the reactant complex of the gas-phase ligand exchange CoCp2 + AlCl3 → CoCpCl + AlCpCl2, doublet by PW6B95-D3(BJ)//ωB97X-D3(BJ) (remark: not checked against measurements) → enthalpy relative to the separated reactants at 298 K -85.1 kJ mol⁻¹
amorphous Si3N4, reaction Si-N + H2S → Si-SH + H-N of one molecule with one Si-N bond, at one 1.82 Å bond picked for a low transition state, with the attacked Si bonded to 4 N, and the leaving N to 3 Si at angles of 90° and 134° to the bond by r2SCAN on r2SCAN+rVV10 geometries (remark: the same calculation in r2SCAN+rVV10 missed its lab check on reaction energies; a learned potential made the glass; other bonds change too) → reaction energy ΔE referenced to the isolated molecule and the bare glass, negative if favorable 1.74 eV
non-crystalline In–Ga–Zn oxide with [In]:[Ga]:[Zn] = 1:3:6, Zn atom (bonded to 5 O; 3.32 Å from the defect) at interstitial H (charge -1; as H on metal; nearest metals Zn at 1.7 Å, Zn at 1.7 Å, Ga at 2.6 Å, Zn at 2.7 Å and Ga at 3.0 Å) by r2SCAN (remark: not checked against measurements; a learned potential made the glass; usually not the lowest form at this charge; without the cell's charged background, about 0.2 eV higher per unit of positive charge; with the core hole its sign may differ) → initial-state contribution to the Zn 1s binding energy shift from the average over Zn atoms in the defect-free film -0.58 eV, Zn 1s binding energy shift in the initial-state approximation, relative to the same atom without the defect -0.01 eV
am-InGaZnO4, Ga atom (neighbours O at 1.87, 1.87 and 1.90 Å; H at 1.77 Å; nearest metal Zn at 2.90 Å; 1.74 Å from the defect) at an O vacancy holding one H (charge 0; as H on metal; the missing O was bonded to 3 In and 1 Ga; nearest metals Ga at 1.7 Å, In at 2.0 Å, In at 2.3 Å, In at 2.5 Å and Ga at 3.4 Å) by r2SCAN (remark: not checked against measurements; a learned potential made the glass; this method's Ga and In couplings were 30 to 70% too small in two measured radicals; the isotropic part lacks core polarization; this form is never the stable one in HSE06) → A_iso(⁶⁹Ga) 617 MHz, smallest-magnitude principal value of the ⁶⁹Ga hyperfine tensor 573 MHz, intermediate-magnitude principal value of the ⁶⁹Ga hyperfine tensor 578 MHz, ⁶⁹Ga hyperfine tensor eigenvalue of greatest magnitude 700 MHz
clean wurtzite ZnO(10-10), C atom (in C4H12HfN2; bonded to 3 H and N; C-N 1.47 Å; one of 3 alike) of the adsorbed product of the step Hf(NMe2)3* → Hf(NMe2)2* + NMe2* (earlier: Hf(NMe2)4 dissociates at its bond to NMe2), coverage 0.75 per nm² by PBEsol ΔSCF on r2SCAN+rVV10 geometries (remark: not checked against measurements; the product may have lower forms) → C 1s core-level shift with respect to C bound to 3 H and N in gas-phase Hf(NMe2)4 -0.35 eV
atomic H on the Cu(100) surface, 1.7 H atoms/nm², most stable site by rev-vdW-DF2 → z(H) − z(top atoms of clean surface) 0.64 Å, shortest H–Cu distance 1.87 Å, H Bader charge -0.25 e
HCl* dissociation into Cl* and H* on C-covered Mo(110) (5.3 C atoms nm⁻²), 1.12 nm² cell by RPBE//rev-vdW-DF2 (remark: the layer has a lower arrangement that the search missed; any barrier to entering the layer is left out; the saddle is mainly another motion than the bond's breaking) → transition-state level on the energy profile, with the gas-phase reactant as zero 0.09 eV
a-Al2O3 (7.2 OH/nm²), reaction W(CO)6 → W(CO)5* + CO at a full inhibitor layer of (dimethylamino)trimethylsilane (bound by SiMe3(NMe2) + H* → SiC3H9* + C2H7N; 2.7 per nm²), 1.11 nm² cell by r2SCAN+rVV10 (remark: one patch of a glass that a learned potential made; the slab has a lower form) → reacting W···O separation at the transition state 2.62 Å, reacting W···C separation at the transition state 2.73 Å
Rh(111) (clean surface), C atom (bonded to 3 H and Si; C-Si 1.89 Å) of intact adsorbed SiMe4, coverage 1.01 per nm² by r2SCAN+rVV10 → minimum bond distance r_min(C–H) 1.09 Å, distance from C to its farthest bonded H neighbor 1.13 Å, vertical position with respect to the top non-H surface atom prior to adsorption 2.8 Å
aqueous-phase HF attack on a Ge(GeH3)2(OH)–H cluster representing germanium with cleavage of the Ge–H bond, 3 further explicit waters, etchant at 1 mol/L, direct path with no adduct by ωB97M-V/SMD//B3LYP-D4 (remark: this method missed its lab check; ωB97M-V's barriers for Ge and SiGe are far above those from measured etch rates) → contribution of the gas-phase electronic energy to Δ‡G at T = 25 °C 68.6 kJ mol⁻¹, implicit solvation contribution to the free energy barrier at 25 °C 8.2 kJ mol⁻¹, ΔZPVE term in ΔG‡ (25 °C) -3.1 kJ mol⁻¹, thermal enthalpy contribution to the Gibbs free energy of activation at 25 °C -0.5 kJ mol⁻¹, -TΔS term in the Gibbs free energy barrier at 25 °C 52.8 kJ mol⁻¹
a-Ga-Zn-O (cation ratio Ga:Zn = 1:5), Zn atom (neighbours O at 1.88, 1.98 and 2.04 Å; H at 1.60 Å; nearest metal Zn at 2.79 Å; 1.6 Å from the defect) at an O vacancy holding one H (charge 0; as H on metal; the missing O was bonded to 4 Zn; nearest metals Zn at 1.7 Å, Zn at 2.1 Å, Zn at 2.2 Å, Zn at 2.7 Å and Ga at 3.2 Å) by LAK on r2SCAN geometries (remark: not checked against measurements; a learned potential made the glass; it may ionize in a larger cell; the isotropic part lacks core polarization; this form is never the stable one in HSE06) → zinc-67 isotropic hyperfine constant 68.4 MHz, ⁶⁷Zn hyperfine coupling Axx (smallest-magnitude principal value) 65.3 MHz, principal ⁶⁷Zn hyperfine coupling constant of intermediate magnitude 65.5 MHz, ⁶⁷Zn HFC tensor principal value of greatest magnitude 74.4 MHz
complex formation equilibrium C3H4N2 + [Ni(C3H4N2)(H2O)5]²⁺ ⇌ [Ni(C3H4N2)2(H2O)4]²⁺ + H2O in aqueous medium, ligand, in any protonation state: imidazole by ωB97M-V/C-PCM//B3LYP-D4 with no outer waters (remark: the same calculation in ωB97M-V/SMD missed its lab check) → log stability constant (log₁₀ K) at 25 °C 4.5